orthorhombic ZnMoS (No. 62), lattice fixed to that of ZnBiS by LDA => electronic density of states near the Fermi level (within about 0.4 eV) 0.500 states/eV per atom
monoclinic ordered Sn0.125Si0.375Ge0.5 (No. 8), +1.6% biaxial strain parallel to (001) by r2SCAN => strain-induced change in total energy 6.428 meV per atom, average in-plane stress (σxx + σyy)/2 (tensile > 0) 2.727 GPa
rhombohedral GaS (No. 166), -2.4% biaxial strain parallel to (0001) by r2SCAN+rVV10 => wavenumber of the lowest-lying optical phonon at the Brillouin zone centre (negative if imaginary) 75.49 cm-1
tetragonal Nb3Mo3C4 (No. 99), -0.8% biaxial strain parallel to (001) by r2SCAN => electronic density of states near the Fermi level (within about 0.2 eV) 0.474 states/eV per atom, strain-induced change in total energy 3.078 meV per atom, average in-plane stress (σxx + σyy)/2 (tensile > 0) -4.785 GPa
Pb2ZrTiO6 (Amm2) by PBEsol+U => me* 0.31 mₑ
orthorhombic InGaAlSb3 (No. 44), +1% axial strain along [001] at fixed cross-section by PBEsol (remark: doubtful: the gap is so narrow that the bands may be crossed or inverted) => calculated smallest valence-to-conduction band gap at the same k-point 0.128 eV
monoclinic LuScAl4O8 (No. 12) by PBEsol => mean Al-site bond distance (CN = 5) 1.915 Å
MgCd3S3Se (Pm) by PET-MAD-S 1.6 (machine-learned potential) => E_f -1.0 eV per atom